Calculated properties

## LaGaSe2 in No. 8
r²SCAN and r²SCAN+rVV10 results
largest linear electro-optic coefficient: 5.82 pm/V
max. electro-optic FOM (n³r): 200 pm/V
largest n³r divided by the dielectric constant along the field: 11.5 pm/V

## CuBS2 in No. 4
r2SCAN meta-GGA results
largest linear electro-optic coefficient: 5.35 pm/V
max. electro-optic FOM (n³r): 121 pm/V
largest n³r divided by the dielectric constant along the field: 13.2 pm/V

## CdZn2S3 in No. 9
r2SCAN meta-GGA results
largest linear electro-optic coefficient: 2.66 pm/V
max. electro-optic FOM (n³r): 34.2 pm/V
largest n³r divided by the dielectric constant along the field: 3.86 pm/V

## LiC5H3O2N4·2H2O in P1
r²SCAN and r²SCAN+rVV10 results
largest linear electro-optic coefficient: 1.93 pm/V
max. electro-optic FOM (n³r): 9.73 pm/V
largest n³r divided by the dielectric constant along the field: 2.37 pm/V

## Li2SnTeO6 in No. 34
r2SCAN meta-GGA results
largest linear electro-optic coefficient: 0.89 pm/V
max. electro-optic FOM (n³r): 5.52 pm/V
largest n³r divided by the dielectric constant along the field: 0.43 pm/V

## berlinite (aluminum phosphate)
r2SCAN meta-GGA results
largest linear electro-optic coefficient: 0.29 pm/V
max. electro-optic FOM (n³r): 1.01 pm/V
largest n³r divided by the dielectric constant along the field: 0.22 pm/V

## BeZnSn2As4 in I-4
r2SCAN meta-GGA results
largest linear electro-optic coefficient: 1.96 pm/V
max. electro-optic FOM (n³r): 85.5 pm/V
largest n³r divided by the dielectric constant along the field: 5.94 pm/V

## TiOF2 in C2221
r²SCAN and r²SCAN+rVV10 results
largest linear electro-optic coefficient: 0.95 pm/V
max. electro-optic FOM (n³r): 7.27 pm/V
largest n³r divided by the dielectric constant along the field: 0.94 pm/V

## AgMg2InS4 in No. 121
r2SCAN meta-GGA results
largest linear electro-optic coefficient: 1.81 pm/V
max. electro-optic FOM (n³r): 19.5 pm/V
largest n³r divided by the dielectric constant along the field: 2.55 pm/V

## Ag2Ga2Te3Se in C2
r²SCAN and r²SCAN+rVV10 results
largest linear electro-optic coefficient: 8.07 pm/V
max. electro-optic FOM (n³r): 234 pm/V
largest n³r divided by the dielectric constant along the field: 19.8 pm/V

## Ge3Te2Se in No. 156
r²SCAN and r²SCAN+rVV10 results
largest linear electro-optic coefficient: 39.0 pm/V
max. electro-optic FOM (n³r): 7426 pm/V
largest n³r divided by the dielectric constant along the field: 86.1 pm/V

## Mg2SnSiAs4 in No. 82
r²SCAN and r²SCAN+rVV10 results
largest linear electro-optic coefficient: 3.86 pm/V
max. electro-optic FOM (n³r): 107 pm/V
largest n³r divided by the dielectric constant along the field: 9.36 pm/V